Simulation summary

At the DFT-PBEsol level, YSO (#8) (82% unlike-species pairs, Cm ordering) shows a volume of 17.9 Å³/atom.
According to DFT-r2SCAN, MnAl12 (#204) (under biaxial strain of -1.5% in the (001) plane) has a density of states within about 0.4 eV of the Fermi level of 0.263 states/eV per atom, an energy relative to the unstrained cell of 5.161 meV/atom and a mean in-plane stress, positive in tension of -3.646 GPa.
At the DFT-HSE06 level, WTiCo8Al2 (#156) shows a calculated band gap of 0.00 eV.
According to DFT-HSE06, Cs2Cu2ZrTe4 (#21) (under biaxial strain of -0.75% in the (001) plane) has a longest distance from Zr to its first shell of neighbours of 2.723 Å and a strain normal to the (001) plane of 0.424 %.